Within r²SCAN with HSE06 band edges, a Tm-on-Ta substitution in alumotantite (aluminum orthotantalate) (in the growth that favours it most) (remark: further charges may be stable) is found to have a defect formation energy ΔHD,q (q = -1, EF = EV) of 4.95 eV and a defect formation energy ΔHD,q (q = -2, EF = EV) of 6.39 eV.